Computed values

Ge_In in ZnInGaO4 (R3m) (modeled as ordered, q = +1 defects at 1E20/cm³, no phonon scattering by electrons or holes) was studied in HSE06 (partly with r2SCAN force constants) + T-matrix and Boltzmann transport (remark: the same calculation in r2SCAN missed its lab check on dopants that give free carriers; the defect's scattering is probably a little low; the real, disordered material conducts heat much less well), where its average rate of phonon scattering by defects at 0.5 THz from bond-stiffness changes alone equals 0.0045 ns⁻¹, its average rate of phonon scattering by defects at 1 THz from bond-stiffness changes alone equals 0.064 ns⁻¹, its average rate of phonon scattering by defects at 1.5 THz from bond-stiffness changes alone equals 0.31 ns⁻¹, its average rate of phonon scattering by defects at 2 THz from bond-stiffness changes alone equals 0.93 ns⁻¹, its average rate of phonon scattering by defects at 3 THz from bond-stiffness changes alone equals 42 ns⁻¹ and its average rate of phonon scattering by defects at 4 THz from bond-stiffness changes alone equals 39 ns⁻¹.

N on Si's site in diamond cubic Si (Fd-3m) (charge +1, no free-carrier scattering, 1e20 defects/cm³) was studied in r2SCAN + T-matrix and Boltzmann transport (remark: this method missed its lab check on dopants that give free carriers), where its average rate of phonon scattering by defects at 1 THz from bond-stiffness changes alone equals 0.0080 ns⁻¹, its average rate of phonon scattering by defects at 1.5 THz from bond-stiffness changes alone equals 0.048 ns⁻¹, its average rate of phonon scattering by defects at 2 THz from bond-stiffness changes alone equals 0.19 ns⁻¹, its average rate of phonon scattering by defects at 3 THz from bond-stiffness changes alone equals 2.4 ns⁻¹, its average rate of phonon scattering by defects at 4 THz from bond-stiffness changes alone equals 25 ns⁻¹ and its average rate of phonon scattering by defects at 6 THz from bond-stiffness changes alone equals 68 ns⁻¹.

Mo on C's site in 4H-SiC (P63mc) (4H polytype, hexagonal (h) C site, charge +2, Mo relaxed off the site, like an interstitial beside a vacancy, no free-carrier scattering, 1e20 defects/cm³) was studied in PBEsol (partly with r2SCAN force constants) + T-matrix and Boltzmann transport (remark: the same calculation in r2SCAN missed its lab check on dopants that give free carriers; the defect's scattering is probably a little low; from a small supercell, whose images affect the defect strongly), where its average rate of phonon scattering by defects at 2 THz from bond-stiffness changes alone equals 0.93 ns⁻¹, its average rate of phonon scattering by defects at 3 THz from bond-stiffness changes alone equals 7.5 ns⁻¹, its average rate of phonon scattering by defects at 4 THz from bond-stiffness changes alone equals 110 ns⁻¹, its average rate of phonon scattering by defects at 6 THz from bond-stiffness changes alone equals 100 ns⁻¹, its average rate of phonon scattering by defects at 8 THz from bond-stiffness changes alone equals 180 ns⁻¹ and its average rate of phonon scattering by defects at 12 THz from bond-stiffness changes alone equals 180 ns⁻¹.

Within PBEsol (partly with r2SCAN force constants) + T-matrix and Boltzmann transport, Si_Al in B3 AlAs (+1 charge state, 1 × 10²⁰ defects per cm³, excluding phonon scattering by free carriers) (remark: the same calculation in r2SCAN missed its lab check on dopants that give free carriers; the defect's scattering is probably a little low) is found to have an average rate of phonon scattering by defects at 0.5 THz from bond-stiffness changes alone of 0.0023 ns⁻¹, an average rate of phonon scattering by defects at 1 THz from bond-stiffness changes alone of 0.046 ns⁻¹, an average rate of phonon scattering by defects at 1.5 THz from bond-stiffness changes alone of 0.37 ns⁻¹, an average rate of phonon scattering by defects at 2 THz from bond-stiffness changes alone of 3.7 ns⁻¹, an average rate of phonon scattering by defects at 3 THz from bond-stiffness changes alone of 28 ns⁻¹ and an average rate of phonon scattering by defects at 4 THz from bond-stiffness changes alone of 43 ns⁻¹.

Si_i in zincblende GaP (F-43m) (+2 charge state, 1 × 10²⁰ defects per cm³, excluding phonon scattering by free carriers) was studied in PBEsol (partly with r2SCAN force constants) + T-matrix and Boltzmann transport (remark: the same calculation in r2SCAN missed its lab check on dopants that give free carriers; the defect's scattering is probably a little low; from a small supercell, whose images affect the defect strongly), where its average rate of phonon scattering by defects at 0.5 THz from bond-stiffness changes alone equals 0.0040 ns⁻¹, its average rate of phonon scattering by defects at 1 THz from bond-stiffness changes alone equals 0.071 ns⁻¹, its average rate of phonon scattering by defects at 1.5 THz from bond-stiffness changes alone equals 0.71 ns⁻¹, its average rate of phonon scattering by defects at 2 THz from bond-stiffness changes alone equals 7.8 ns⁻¹ and its average rate of phonon scattering by defects at 3 THz from bond-stiffness changes alone equals 83 ns⁻¹.

C_Al in sapphire (Al2O3) (neutral, off-center C, 1 unpaired electron, defect concentration 1×10²⁰ cm⁻³) was studied in r2SCAN + T-matrix and Boltzmann transport (remark: this method missed its lab check; leaves out scattering by the defect's spin or reorientation), where its average rate of phonon scattering by defects at 2 THz from bond-stiffness changes alone equals 0.46 ns⁻¹, its average rate of phonon scattering by defects at 3 THz from bond-stiffness changes alone equals 2.4 ns⁻¹, its average rate of phonon scattering by defects at 4 THz from bond-stiffness changes alone equals 9.0 ns⁻¹, its average rate of phonon scattering by defects at 6 THz from bond-stiffness changes alone equals 90 ns⁻¹, its average rate of phonon scattering by defects at 8 THz from bond-stiffness changes alone equals 140 ns⁻¹ and its average rate of phonon scattering by defects at 12 THz from bond-stiffness changes alone equals 170 ns⁻¹.

C_Ga in zincblende GaAs (uncharged, spin moment 1 μB per defect, 1e20 defects per cm³) was studied in r2SCAN + T-matrix and Boltzmann transport (remark: this method missed its lab check; leaves out scattering by the defect's spin or reorientation; the change in the bonds probably reaches beyond the atoms calculated), where its average rate of phonon scattering by defects at 0.5 THz from bond-stiffness changes alone equals 0.055 ns⁻¹, its average rate of phonon scattering by defects at 1 THz from bond-stiffness changes alone equals 1.1 ns⁻¹, its average rate of phonon scattering by defects at 1.5 THz from bond-stiffness changes alone equals 9.4 ns⁻¹, its average rate of phonon scattering by defects at 2 THz from bond-stiffness changes alone equals 34 ns⁻¹, its average rate of phonon scattering by defects at 3 THz from bond-stiffness changes alone equals 38 ns⁻¹ and its average rate of phonon scattering by defects at 4 THz from bond-stiffness changes alone equals 26 ns⁻¹.

Li_i in diamond (C) (+1 charge state, 1 × 10²⁰ defects per cm³, excluding phonon scattering by free carriers) was studied in r2SCAN + T-matrix and Boltzmann transport (remark: this method missed its lab check on dopants that give free carriers), where its average rate of phonon scattering by defects at 4 THz from bond-stiffness changes alone equals 0.038 ns⁻¹, its average rate of phonon scattering by defects at 6 THz from bond-stiffness changes alone equals 0.20 ns⁻¹, its average rate of phonon scattering by defects at 8 THz from bond-stiffness changes alone equals 0.66 ns⁻¹, its average rate of phonon scattering by defects at 12 THz from bond-stiffness changes alone equals 3.5 ns⁻¹, its average rate of phonon scattering by defects at 16 THz from bond-stiffness changes alone equals 12 ns⁻¹ and its average rate of phonon scattering by defects at 24 THz from bond-stiffness changes alone equals 49 ns⁻¹.

Within PBEsol (partly with r2SCAN force constants) + T-matrix and Boltzmann transport, interstitial Si in cubic BAs (F-43m) (charge +2, no free-carrier scattering, 1e20 defects/cm³) (remark: the same calculation in r2SCAN missed its lab check on dopants that give free carriers; from a small supercell, whose images affect the defect strongly) is found to have an average rate of phonon scattering by defects at 1.5 THz from bond-stiffness changes alone of 0.24 ns⁻¹, an average rate of phonon scattering by defects at 2 THz from bond-stiffness changes alone of 0.86 ns⁻¹, an average rate of phonon scattering by defects at 3 THz from bond-stiffness changes alone of 6.9 ns⁻¹, an average rate of phonon scattering by defects at 4 THz from bond-stiffness changes alone of 62 ns⁻¹, an average rate of phonon scattering by defects at 6 THz from bond-stiffness changes alone of 120 ns⁻¹ and an average rate of phonon scattering by defects at 8 THz from bond-stiffness changes alone of 76 ns⁻¹.

Within PBEsol (partly with r2SCAN force constants) + T-matrix and Boltzmann transport, Ru on B's site in zinc-blende BP (F-43m) (charge +1, no free-carrier scattering, 1e20 defects/cm³) (remark: the same calculation in r2SCAN missed its lab check on dopants that give free carriers; from a small supercell, whose images affect the defect strongly) is found to have an average rate of phonon scattering by defects at 1.5 THz from bond-stiffness changes alone of 0.034 ns⁻¹, an average rate of phonon scattering by defects at 2 THz from bond-stiffness changes alone of 0.11 ns⁻¹, an average rate of phonon scattering by defects at 3 THz from bond-stiffness changes alone of 0.58 ns⁻¹, an average rate of phonon scattering by defects at 4 THz from bond-stiffness changes alone of 2.1 ns⁻¹, an average rate of phonon scattering by defects at 6 THz from bond-stiffness changes alone of 130 ns⁻¹ and an average rate of phonon scattering by defects at 8 THz from bond-stiffness changes alone of 110 ns⁻¹.

As on B's site in BN (F-43m) (charge +1, 1 unpaired electron, no free-carrier scattering, 1e20 defects/cm³) was studied in PBEsol (partly with r2SCAN force constants) + T-matrix and Boltzmann transport (remark: the same calculation in r2SCAN missed its lab check on dopants that give free carriers; the defect's scattering is probably a little low; leaves out scattering by the defect's spin or reorientation; from a small supercell, whose images affect the defect strongly), where its average rate of phonon scattering by defects at 3 THz from bond-stiffness changes alone equals 0.19 ns⁻¹, its average rate of phonon scattering by defects at 4 THz from bond-stiffness changes alone equals 0.65 ns⁻¹, its average rate of phonon scattering by defects at 6 THz from bond-stiffness changes alone equals 4.1 ns⁻¹, its average rate of phonon scattering by defects at 8 THz from bond-stiffness changes alone equals 18 ns⁻¹, its average rate of phonon scattering by defects at 12 THz from bond-stiffness changes alone equals 130 ns⁻¹ and its average rate of phonon scattering by defects at 16 THz from bond-stiffness changes alone equals 110 ns⁻¹.

Ga_In in zincblende InP (neutral, defect concentration 1 × 10²⁰ cm⁻³) was studied in PBEsol (partly with r2SCAN force constants) + T-matrix and Boltzmann transport (remark: the same calculation in r2SCAN missed its lab check), where its average rate of phonon scattering by defects at 0.5 THz from bond-stiffness changes alone equals 0.0074 ns⁻¹, its average rate of phonon scattering by defects at 1 THz from bond-stiffness changes alone equals 0.21 ns⁻¹, its average rate of phonon scattering by defects at 1.5 THz from bond-stiffness changes alone equals 3.3 ns⁻¹, its average rate of phonon scattering by defects at 2 THz from bond-stiffness changes alone equals 21 ns⁻¹ and its average rate of phonon scattering by defects at 3 THz from bond-stiffness changes alone equals 5.9 ns⁻¹.

Ca on Si's site in beta-Si3N4 (P63/m) (charge -2, no free-carrier scattering, 1e20 defects/cm³) was studied in r2SCAN + T-matrix and Boltzmann transport (remark: this method missed its lab check on dopants that give free carriers; the defect's scattering is probably a little low; this method makes the pure crystal's conductivity far too high), where its average rate of phonon scattering by defects at 2 THz from bond-stiffness changes alone equals 9.1 ns⁻¹, its average rate of phonon scattering by defects at 3 THz from bond-stiffness changes alone equals 200 ns⁻¹, its average rate of phonon scattering by defects at 4 THz from bond-stiffness changes alone equals 200 ns⁻¹, its average rate of phonon scattering by defects at 6 THz from bond-stiffness changes alone equals 280 ns⁻¹, its average rate of phonon scattering by defects at 8 THz from bond-stiffness changes alone equals 210 ns⁻¹ and its average rate of phonon scattering by defects at 12 THz from bond-stiffness changes alone equals 160 ns⁻¹.

Within PBEsol (partly with r2SCAN force constants) + T-matrix and Boltzmann transport, In_Zn in wurtzite ZnO (+1 charge state, 1 × 10²⁰ defects per cm³, excluding phonon scattering by free carriers) (remark: the same calculation in r2SCAN missed its lab check on dopants that give free carriers; the defect's scattering is probably a little low; the longest shear waves are probably too slow) is found to have an average rate of phonon scattering by defects at 0.5 THz from bond-stiffness changes alone of 0.010 ns⁻¹ and an average rate of phonon scattering by defects at 1 THz from bond-stiffness changes alone of 0.15 ns⁻¹.

Within HSE06 (partly with r2SCAN force constants) + T-matrix and Boltzmann transport, interstitial Ni in AlSb (F-43m) (neutral, 1e20 defects/cm³) (remark: the same calculation in r2SCAN missed its lab check) is found to have an average rate of phonon scattering by defects at 0.5 THz from bond-stiffness changes alone of 0.012 ns⁻¹, an average rate of phonon scattering by defects at 1 THz from bond-stiffness changes alone of 0.31 ns⁻¹, an average rate of phonon scattering by defects at 1.5 THz from bond-stiffness changes alone of 6.7 ns⁻¹, an average rate of phonon scattering by defects at 2 THz from bond-stiffness changes alone of 34 ns⁻¹ and an average rate of phonon scattering by defects at 3 THz from bond-stiffness changes alone of 30 ns⁻¹.

Within HSE06 (partly with r2SCAN force constants) + T-matrix and Boltzmann transport, Ge_Ga in α-Ga2O3 (R-3c) (+1 charge state, 1 × 10²⁰ defects per cm³, excluding phonon scattering by free carriers) (remark: the same calculation in r2SCAN missed its lab check on dopants that give free carriers; the defect's scattering is probably a little low) is found to have an average rate of phonon scattering by defects at 1.5 THz from bond-stiffness changes alone of 0.093 ns⁻¹, an average rate of phonon scattering by defects at 2 THz from bond-stiffness changes alone of 0.46 ns⁻¹, an average rate of phonon scattering by defects at 3 THz from bond-stiffness changes alone of 5.4 ns⁻¹, an average rate of phonon scattering by defects at 4 THz from bond-stiffness changes alone of 23 ns⁻¹, an average rate of phonon scattering by defects at 6 THz from bond-stiffness changes alone of 15 ns⁻¹ and an average rate of phonon scattering by defects at 8 THz from bond-stiffness changes alone of 41 ns⁻¹.

Within PBEsol (partly with r2SCAN force constants) + T-matrix and Boltzmann transport, S_O in m-HfO2 (3-fold coordinated O site, q = 0, S off-center after relaxation, defect density 1e20 cm⁻³) (remark: the same calculation in r2SCAN missed its lab check; the host's anharmonic force constants fit less well than usual) is found to have an average rate of phonon scattering by defects at 1.5 THz from bond-stiffness changes alone of 2.2 ns⁻¹, an average rate of phonon scattering by defects at 2 THz from bond-stiffness changes alone of 9.2 ns⁻¹, an average rate of phonon scattering by defects at 3 THz from bond-stiffness changes alone of 44 ns⁻¹, an average rate of phonon scattering by defects at 4 THz from bond-stiffness changes alone of 58 ns⁻¹, an average rate of phonon scattering by defects at 6 THz from bond-stiffness changes alone of 100 ns⁻¹ and an average rate of phonon scattering by defects at 8 THz from bond-stiffness changes alone of 120 ns⁻¹.

Within PBEsol (partly with r2SCAN force constants) + T-matrix and Boltzmann transport, Ga on Mg's site in MgO (Fm-3m) (charge +1, no free-carrier scattering, 1e20 defects/cm³) (remark: the same calculation in r2SCAN missed its lab check on dopants that give free carriers; the defect's scattering is probably a little low) is found to have an average rate of phonon scattering by defects at 2 THz from bond-stiffness changes alone of 0.025 ns⁻¹, an average rate of phonon scattering by defects at 3 THz from bond-stiffness changes alone of 0.12 ns⁻¹, an average rate of phonon scattering by defects at 4 THz from bond-stiffness changes alone of 0.29 ns⁻¹, an average rate of phonon scattering by defects at 6 THz from bond-stiffness changes alone of 3.5 ns⁻¹, an average rate of phonon scattering by defects at 8 THz from bond-stiffness changes alone of 32 ns⁻¹ and an average rate of phonon scattering by defects at 12 THz from bond-stiffness changes alone of 74 ns⁻¹.

Se_Ge in diamond-cubic Ge (Fd-3m) (neutral, defect concentration 1 × 10²⁰ cm⁻³) was studied in PBEsol (partly with r2SCAN force constants) + T-matrix and Boltzmann transport (remark: the same calculation in r2SCAN missed its lab check; rough, as its electronic state depends on the k-points; the host's gap nearly or wholly closes in this functional; the force constants are rough), where its average rate of phonon scattering by defects at 0.5 THz from bond-stiffness changes alone equals 0.10 ns⁻¹, its average rate of phonon scattering by defects at 1 THz from bond-stiffness changes alone equals 2.2 ns⁻¹, its average rate of phonon scattering by defects at 1.5 THz from bond-stiffness changes alone equals 26 ns⁻¹, its average rate of phonon scattering by defects at 2 THz from bond-stiffness changes alone equals 48 ns⁻¹, its average rate of phonon scattering by defects at 3 THz from bond-stiffness changes alone equals 34 ns⁻¹ and its average rate of phonon scattering by defects at 4 THz from bond-stiffness changes alone equals 25 ns⁻¹.

Within PBEsol (partly with r2SCAN force constants) + T-matrix and Boltzmann transport, Cd_Ga in alpha-GaN (-1 charge state, 1 × 10²⁰ defects per cm³, excluding phonon scattering by free carriers) (remark: the same calculation in r2SCAN missed its lab check on dopants that give free carriers; the defect's scattering is probably a little low) is found to have an average rate of phonon scattering by defects at 1 THz from bond-stiffness changes alone of 0.044 ns⁻¹, an average rate of phonon scattering by defects at 1.5 THz from bond-stiffness changes alone of 0.24 ns⁻¹, an average rate of phonon scattering by defects at 2 THz from bond-stiffness changes alone of 0.87 ns⁻¹, an average rate of phonon scattering by defects at 3 THz from bond-stiffness changes alone of 12 ns⁻¹, an average rate of phonon scattering by defects at 4 THz from bond-stiffness changes alone of 75 ns⁻¹ and an average rate of phonon scattering by defects at 6 THz from bond-stiffness changes alone of 34 ns⁻¹.

Mg on Zn's site in zinc-blende ZnSe (F-43m) (neutral, 1e20 defects/cm³) was studied in PBEsol (partly with r2SCAN force constants) + T-matrix and Boltzmann transport (remark: the same calculation in r2SCAN missed its lab check), where its average rate of phonon scattering by defects at 0.5 THz from bond-stiffness changes alone equals 0.014 ns⁻¹, its average rate of phonon scattering by defects at 1 THz from bond-stiffness changes alone equals 0.40 ns⁻¹, its average rate of phonon scattering by defects at 1.5 THz from bond-stiffness changes alone equals 8.8 ns⁻¹, its average rate of phonon scattering by defects at 2 THz from bond-stiffness changes alone equals 18 ns⁻¹ and its average rate of phonon scattering by defects at 3 THz from bond-stiffness changes alone equals 3.7 ns⁻¹.

Within r2SCAN + T-matrix and Boltzmann transport, Pt_Al in w-AlN (charge state 0, 3 unpaired spins, defect concentration 1e20 cm⁻³) (remark: this method missed its lab check; leaves out scattering by the defect's spin or reorientation) is found to have an average rate of phonon scattering by defects at 2 THz from bond-stiffness changes alone of 0.36 ns⁻¹, an average rate of phonon scattering by defects at 3 THz from bond-stiffness changes alone of 2.5 ns⁻¹, an average rate of phonon scattering by defects at 4 THz from bond-stiffness changes alone of 16 ns⁻¹, an average rate of phonon scattering by defects at 6 THz from bond-stiffness changes alone of 170 ns⁻¹, an average rate of phonon scattering by defects at 8 THz from bond-stiffness changes alone of 92 ns⁻¹ and an average rate of phonon scattering by defects at 12 THz from bond-stiffness changes alone of 83 ns⁻¹.

Within PBEsol (partly with r2SCAN force constants) + T-matrix and Boltzmann transport, Se on O's site in bixbyite In2O3 (Ia-3) (neutral, 1e20 defects/cm³) (remark: the same calculation in r2SCAN missed its lab check) is found to have an average rate of phonon scattering by defects at 0.5 THz from bond-stiffness changes alone of 0.049 ns⁻¹, an average rate of phonon scattering by defects at 1 THz from bond-stiffness changes alone of 0.81 ns⁻¹, an average rate of phonon scattering by defects at 1.5 THz from bond-stiffness changes alone of 5.4 ns⁻¹, an average rate of phonon scattering by defects at 2 THz from bond-stiffness changes alone of 34 ns⁻¹, an average rate of phonon scattering by defects at 3 THz from bond-stiffness changes alone of 77 ns⁻¹ and an average rate of phonon scattering by defects at 4 THz from bond-stiffness changes alone of 74 ns⁻¹.

F_As in zincblende InAs (charge state 0, off-center F resembling a vacancy-interstitial pair, defect density 1e20 cm⁻³) was studied in r2SCAN + T-matrix and Boltzmann transport (remark: this method missed its lab check; the host's gap nearly or wholly closes in this functional; rough, as a distortion around the defect is nearly unstable), where its average rate of phonon scattering by defects at 0.5 THz from bond-stiffness changes alone equals 0.76 ns⁻¹, its average rate of phonon scattering by defects at 1 THz from bond-stiffness changes alone equals 83 ns⁻¹, its average rate of phonon scattering by defects at 1.5 THz from bond-stiffness changes alone equals 59 ns⁻¹ and its average rate of phonon scattering by defects at 2 THz from bond-stiffness changes alone equals 80 ns⁻¹.

Within r2SCAN + T-matrix and Boltzmann transport, C_Sb in zincblende GaSb (F-43m) (-1 charge state, 1 × 10²⁰ defects per cm³, excluding phonon scattering by free carriers) (remark: this method missed its lab check on dopants that give free carriers; the defect's scattering is probably a little low) is found to have an average rate of phonon scattering by defects at 0.5 THz from bond-stiffness changes alone of 0.021 ns⁻¹, an average rate of phonon scattering by defects at 1 THz from bond-stiffness changes alone of 0.77 ns⁻¹, an average rate of phonon scattering by defects at 1.5 THz from bond-stiffness changes alone of 16 ns⁻¹, an average rate of phonon scattering by defects at 2 THz from bond-stiffness changes alone of 91 ns⁻¹ and an average rate of phonon scattering by defects at 3 THz from bond-stiffness changes alone of 36 ns⁻¹.